Calculated properties

Al₂SrSiO₃N₂ [P2₁2₁2₁, no. 19] | r²SCAN | atomic volume 12 Å³ per atom
ordered Zr₀.₂₅Ti₀.₇₅N [Cmmm, no. 65] | r²SCAN | atomic volume 10 Å³ per atom
Ga₂MgSe₄ [R3̄m, no. 166] | rev-vdW-DF2 | mass per unit volume 4.63 g/cc | energy above the convex hull of competing phases 12 meV/atom
NaGdSe2 [R-3m] | PBEsol, at the ground state's structure | estimated energy separation from the Ce³⁺ 5d state to the conduction band minimum 0.16 eV
MoNb [Cmmm, no. 65], (010) facet | the study of adsorption in HSE06+D4 (starting from r2SCAN's structures) | HSE06-D4 adsorption energy of CO -2.57 eV
TaNpO₄ [P2/c, no. 13] | r²SCAN | mass per unit volume 10.01 g/cc | energy above the convex hull of competing phases -59 meV/atom | energy of cohesion 7.32 eV per atom
GaZn₂O₂N [Cmc2₁, no. 36] | HSE06 | calculated Eg 2.4 eV
Al2BiP [P-4m2] | r²SCAN | rigidity modulus 36 GPa | E 91 GPa